Computed values

PBE+D3(BJ) run on monoclinic SnVS2Se2 (Pm), two-dimensional crystal, 1-layer finished: formation energy = -0.4 eV per atom
DFT-r2SCAN run on cubic RhRu3 (Pm-3m) finished: compression modulus = 323 GPa
DFT-r2SCAN run on monoclinic ordered Sn1.5Ge1.5N4 (Pm), neutral missing tin atom (site 1 of 3), 28-atom cell, chemical potentials of the pure elements (remark: doubtful: it includes the strain energy of another functional's geometry) finished: defect formation energy = 7.9 eV
MACE-MPA-0 (machine-learned potential) run on orthorhombic Ti2LiO4 (Imm2), (010) surface, 10.0 Å slab finished: surface energy per unit area = 0.5 J/m2
DFT-PBE run on W2Mo3 (C2/m), (100) surface, 3.5 Å film (remark: doubtful: it includes the strain energy of another functional's geometry) finished: surface energy per unit area = 3.1 J/m2
DFT-PBE run on trigonal ordered W0.5Mo0.5N (P3m1), (11-20) surface, 7.2 Å slab finished: workfunction = 3.9 eV
DFT-PBE run on rhombohedral ordered In0.5Al0.5Sb (R3m), neutral missing antimony atom (next to 3 Al and 1 In), cell size N_atoms = 28 (remark: doubtful: the moment doesn't fit the electron count, so bands are partly filled on this k-mesh) finished: net μ_spin per cell = 0.751 Bohr magnetons, largest local spin magnetic moment μ_spin = 0.290 Bohr magnetons
PET-MAD-S 1.6 (machine-learned potential) run on MoPt2Si3 (Pmc21), Ga substituting for Si (next to 1 Mo, 5 Pt and 2 Si), 1 in 12 finished: ΔE_sub = 0.2 eV
PW91 run on rhombohedral In2ZnGeO6 (R-3), neutral indium-on-zinc antisite, cell size N_atoms = 40 finished: calculated widest band gap in the vicinity of the Fermi level = 1.034 eV, calculated gap between the highest occupied and lowest unoccupied levels = 0.000 eV
DFT-PBEsol run on monoclinic ordered GaP0.5As0.5 (P2), neutral missing gallium atom (site 4 of 4), 32-atom cell, chemical potentials of the pure elements finished: defect formation energy = 3.7 eV
PET-OMat-S (machine-learned potential) run on trigonal PtZrS2Se2 (P3m1), yttrium on the zirconium site, 1 out of 4 (remark: doubtful: it includes the strain energy of another functional's geometry) finished: ΔE_sub = 0.0 eV
DFT-PBE run on GeSiO4 (C2) finished: formation energy = -2.2 eV per atom
PET-MAD-S 1.6+D3(BJ) (machine-learned potential) run on In3Se2S (Cm), sheet, 2 layers finished: cleaving energy = 0.3 J/m2
PBEsol+D3(BJ) run on tetradymite-type Sb2SeTe2 (R-3m), two-dimensional crystal, 1-layer finished: EA = 4.3 eV
DFT-PBEsol run on trigonal In3AsSb2 (P3m1), neutral missing indium atom (next to 1 As and 3 Sb), 24-atom cell, chemical potentials of the pure elements finished: defect formation energy = 2.3 eV
DFT-PBE run on Ti2CoNiSi8 (Cmmm), neutral Si interstitial, 24-atom cell finished: displacement d_max of the most displaced host atom = 0.077 Å
DFT-PBEsol run on monoclinic Cd3ZnMg2O6 (Cm) (remark: doubtful) finished: directional harmonic mean hole mass ⟨1/mh*⟩⁻¹ = 0.499 mₑ
DFT-PBE run on trigonal NbHfN2 (P-3m1), (11-20) surface, 6.0 Å slab finished: density of states within about 0.2 eV of the Fermi energy = 0.630 states/eV per atom
r2SCAN+rVV10 run on trigonal ordered InAs0.5P0.5 (P3m1) finished: atomic volume = 27 Å³/atom
MACE-MPA-0 (machine-learned potential) run on wurtzite GaN (P63mc), Cd substituting for Ga, 1 in 18 finished: ΔE_sub = 2.5 eV
optB88-vdW run on lautite (CuAsS) finished: density of states within about 0.4 eV of the Fermi energy = 0.076 states/eV per atom
DFT-PBEsol run on γ-P3N5, (100) surface, 6.5 Å slab finished: workfunction = 6.5 eV
RPBE run on NiSi, film, in (100) orientation,, ~10 Å thick, outermost Si replaced by Ge finished: workfunction = 4.5 eV
DFT-PBE run on cubic Si4Ge3C (P-43m), arsenic on the germanium site, 1 out of 12 finished: unit-cell parameter a = 5.284 Å, ⟨dNN⟩ (dopant site, 4-fold coordination) = 2.428 Å, per-atom volume change ΔV/V0 = 0.041 %